Calculated properties

Q: What does HSE06-D3(BJ)//r2SCAN+rVV10 give for the reaction Al(CH3)* + F* + Al(CH3)3(g) → Al(CH3)2* + AlF(CH3)2(g) at a top Al atom (originally bonded to 5 F) on α-AlF3(11-20) (1.39 nm² cell) (remark: not checked against measurements; a state may be metastable)?
A: The reaction energy ΔE for taking up the ligand is 1.27 eV.

Q: What does r2SCAN+rVV10 give for the reaction In(NMe2)* + F* + Ga(NMe2)3(g) → In(NMe2)2* + GaF(NMe2)2(g) at a top In atom (originally bonded to 3 O and 3 F) on fluorinated bixbyite In2O3(111) with 3.4 F/nm² (1.78 nm² surface cell) (remark: not checked against measurements; a state may be metastable)?
A: The reaction energy ΔE for taking up the ligand is 0.45 eV.

Task: estimate the rev-vdW-DF2//r2SCAN+rVV10 result for the reaction AlCl3* + TMEDA(g) → AlCl3(TMEDA)* (TMEDA = tetramethylethylenediamine) at a top Al atom (originally bonded to 3 O) on clean amorphous Al2O3 surface (1.11 nm² surface cell) (remark: not checked against measurements; a state may be metastable; one patch of a glass that a learned potential made).
Answer: reaction energy ΔE for taking up the ligand -1.00 eV

Q: What does ωB97M-V//r2SCAN+rVV10 give for the reaction Hf* + H(Me2amd)(g) → Hf(Me2amd)* + H* (on O) (Me2amd = N,N'-dimethylacetamidinate) at a top Hf atom (originally bonded to 5 O) on bare amorphous HfO2 (1.19 nm² cell) (remark: not checked against measurements; one patch of a glass that a learned potential made)?
A: The reaction energy ΔE for taking up the ligand is -2.80 eV.

Q: What does rev-vdW-DF2//r2SCAN+rVV10 give for the reaction Zr* + F* + Hacac(g) → Zr(acac)* + HF(g) at a top Zr atom (originally bonded to 6 F) on non-crystalline ZrF4 (1.39 nm² surface cell) (remark: not checked against measurements; one site of one small amorphous model)?
A: The reaction energy ΔE for taking up the ligand is -0.51 eV.

Task: estimate the RPBE//r2SCAN+rVV10 result for the reaction Ga* + PMe3(g) → Ga(PMe3)* at a top Ga atom (originally bonded to 3 F and 2 O) on fluorinated β-Ga2O3(010), with 11.6 F per nm² (1.37 nm² cell) (remark: not checked against measurements; the surface is metastable, as it has a lower form).
Answer: reaction energy ΔE for taking up the ligand -1.35 eV

Q: What does r2SCAN+rVV10 give for the reaction Si* + F* + SiCl4(g) → SiCl* + SiFCl3(g) at a top Si atom (originally bonded to 3 O and 1 F) on α-cristobalite SiO2(101), θ(F) = 4.9 nm⁻² (1.63 nm² surface cell) (remark: not checked against measurements)?
A: The reaction energy ΔE for taking up the ligand is -0.01 eV.

Q: What does RPBE//r2SCAN+rVV10 give for the reaction ZnBr* + F* + HBr(g) → ZnBr2* + HF(g) at a top Zn atom (originally bonded to 4 F and 1 O) on fluorinated (10-10) facet of wurtzite-phase ZnO carrying 11.9 F per square nanometre (1.34 nm² surface cell) (remark: not checked against measurements; a state may be metastable; the surface is metastable, as it has a lower form)?
A: The reaction energy ΔE for taking up the ligand is -0.36 eV.

Q: What does r2SCAN+rVV10 give for the reaction Hf(HCOO)* + F* + HCOOH(g) → Hf(HCOO)2* + HF(g) at a top Hf atom (originally bonded to 6 F) on HfF4(100) (1.52 nm² cell) (remark: not checked against measurements)?
A: The reaction energy ΔE for taking up the ligand is -0.23 eV.

Task: estimate the RPBE//r2SCAN+rVV10 result for the reaction Cd* + F* + CH3COOH(g) → Cd(CH3COO)* + HF(g) at a top Cd atom (originally bonded to 7 F) on CdF2(111) surface (1.50 nm² surface cell) (remark: not checked against measurements).
Answer: reaction energy ΔE for taking up the ligand 0.21 eV

Task: estimate the HSE06-D3(BJ)//r2SCAN+rVV10 result for the reaction Hf* + PMe3(g) → Hf(PMe3)* at a top Hf atom (originally bonded to 6 F) on non-crystalline HfF4 (1.39 nm² surface cell) (remark: not checked against measurements; one site of one small amorphous model).
Answer: reaction energy ΔE for taking up the ligand -1.64 eV

Task: estimate the RPBE//r2SCAN+rVV10 result for the reaction ZrBr3* + F* + HBr(g) → ZrBr4* + HF(g) at a top Zr atom (originally bonded to already come out onto the surface, 6.4 Å from its site, and has 6 F) on fluorinated m-ZrO2(-111) with 18.0 F/nm² (after surface restructuring, in a cell of 1.33 nm²) (remark: not checked against measurements; a state may be metastable; includes a rearrangement of the surface; the surface has many rebuilt forms, and lower ones may exist; the surface is metastable, as it has a lower form).
Answer: reaction energy ΔE for taking up the ligand 0.66 eV

Task: estimate the ωB97M-V//r2SCAN+rVV10 result for the reaction Sn(hfac)2* + F* + Hhfac(g) → Sn(hfac)3* + HF(g) at a top Sn atom (originally bonded to 5 O and 1 F) on fluorinated rutile SnO2(110), with 9.3 F per nm² (1.29 nm² cell) (remark: not checked against measurements; a state may be metastable; crowded by its periodic images; sensitive to the slab's thickness).
Answer: reaction energy ΔE for taking up the ligand -0.06 eV

Q: What does HSE06-D3(BJ)//r2SCAN+rVV10 give for the reaction AlCl2* + F* + HCl(g) → AlCl3* + HF(g) at a top Al atom (originally bonded to 4 F and 2 O) on amorphous AlOF (in a rebuilt form of the surface, 1.39 nm² cell) (remark: not checked against measurements; a state may be metastable; one site of one small amorphous model)?
A: The reaction energy ΔE for taking up the ligand is 0.62 eV.

Q: What does ωB97M-V//r2SCAN+rVV10 give for the reaction Zn(py)* + pyridine(g) → Zn(py)2* (py = pyridine) at a top Zn atom (originally bonded to 5 F) on ZnF2(110) surface (1.65 nm² surface cell) (remark: not checked against measurements; a state may be metastable)?
A: The reaction energy ΔE for taking up the ligand is -0.68 eV.

Q: What does rev-vdW-DF2//r2SCAN+rVV10 give for the reaction La(NMe2)* + F* + Ga(NMe2)3(g) → La(NMe2)2* + GaF(NMe2)2(g) at a top La atom (originally bonded to 9 F) on LaF3(0001) surface (1.33 nm² surface cell) (remark: not checked against measurements; a state may be metastable)?
A: The reaction energy ΔE for taking up the ligand is 1.02 eV.